Simulation summary

Compound; Case; Method; Remark; Result
gas-phase abstraction from InF3 by atomic hydrogen to form InF2 and HF; -; ωB97M-V//ωB97X-D3(BJ); -; "molar reaction enthalpy ΔrH at T = 298 K -137.4 kJ/mol; ΔrG(100 °C, 1 bar) -152.9 kJ/mol; ΔrG(200 °C, 1 bar) -156.8 kJ/mol; ΔrG(300 °C, 1 bar) -160.6 kJ/mol; ΔrG(400 °C, 1 bar) -164.1 kJ/mol"
the gas-phase reaction MoO2Br2 + Si(OOH)(OSiH3)3 → MoO(OOSi(OSiH3)3)(OH)Br2; "second reactant: a molecular model of a hydroperoxide; surface modeled: silica"; ωB97M-V//ωB97X-D3(BJ); "not checked against measurements; the new group bends back onto the metal, which a surface may not allow"; "molar reaction enthalpy ΔrH at T = 298 K -18.2 kJ/mol; ΔrG(100 °C, 1 bar) 66.2 kJ/mol; ΔrG(200 °C, 1 bar) 88.7 kJ/mol; ΔrG(300 °C, 1 bar) 110.7 kJ/mol; ΔrG(400 °C, 1 bar) 132.5 kJ/mol"
gas-phase reaction ZnH(iBu) → ZnH2 + Me2C=CH2; -; ωB97M-V//PBE0-D3(BJ); not checked against measurements; "ΔH(298 K) of reaction 86.8 kJ/mol; reaction Gibbs free energy at 298 K and 1 bar 45 kJ/mol; reaction Gibbs free energy at 500 K and 1 bar 16 kJ/mol; reaction Gibbs free energy at 700 K and 1 bar -13 kJ/mol"
Rh(CH2CHCH2)(CO)2 + N2H4 → Rh(NH2NH)(CO)2 + CH3CHCH2 (gas-phase protonolysis); -; r²SCAN-D4//ωB97X-D3(BJ); the same calculation in ωB97M-V missed its lab check on transition metals' reaction enthalpies; molar reaction enthalpy ΔrH at T = 298 K 9.7 kJ/mol
gas-phase reaction Al(dmap)Cl2 → AlCl2 + dmap; dmap: 1-dimethylamino-2-propoxide; ωB97M(2)//PBE0-D3(BJ); not checked against measurements; enthalpy change for the reaction at 298 K 607.6 kJ/mol
the gas-phase reaction Ir(EtCp)(chd) → Ir(EtCp) + chd; chd: 1,3-cyclohexadiene; r²SCAN-D4//PBE0-D3(BJ); not checked against measurements; enthalpy change for the reaction at 298 K 450.3 kJ/mol
gas-phase reaction Mn(acac)2 + H2O → Mn(OH)(acac) + Hacac; acac: acetylacetonato; r²SCAN-D4//PBE0-D3(BJ); not checked against measurements; ΔH(298 K) of reaction 100.0 kJ/mol
gas-phase reaction WOF → WO + F; -; r²SCAN-D4//PBE0-D3(BJ); "spin-orbit coupling is treated only roughly; a ground state's spin is unsure"; enthalpy change for the reaction at 298 K 615.6 kJ/mol